Calculated properties

crystal & symmetry & case & method & remark & result \\
\hline
BiErSr₂O₆ & P2₁/c, No. 14 & - & HSE06 hybrid DFT & 4f levels left out & calculated band gap 3.8 eV \\
Zr₃Sc & P6₃/mmc, No. 194 & - & DFT-LDA & - & mean energy for a set of vacant lattice sites 2.48 eV \\
Ti₄C₃ & C2/m, No. 12 & - & GGA-PBEsol & - & formation energy per atom -0.8 eV atom⁻¹ \\
Al₂BaSi₂ & Pnma, No. 62 & (001) face & the study of adsorption in HSE06 (starting from r2SCAN's structures) & at this coverage & hydrogen adsorption energy calculated with the HSE06 hybrid functional -0.608 eV; CO adsorption energy (HSE06) -0.36 eV; HSE06 adsorption energy of H relative to that of CO -0.25 eV \\